First-principles data

Rb2YPuO6 (Fm-3m) by r2SCAN+U -> maximum sphere-projected spin moment 1.27 Bohr magnetons
monoclinic Ca3Au2Ge4 (No. 12) by DFT-r2SCAN -> 11 component of the elastic stiffness tensor in Voigt notation 87.4 GPa, 12 component of the elastic stiffness tensor in Voigt notation 52.6 GPa, 13 component of the elastic stiffness tensor in Voigt notation 42.4 GPa, 22 component of the elastic stiffness tensor in Voigt notation 131 GPa, 23 component of the elastic stiffness tensor in Voigt notation 56.3 GPa, 33 component of the elastic stiffness tensor in Voigt notation 99.7 GPa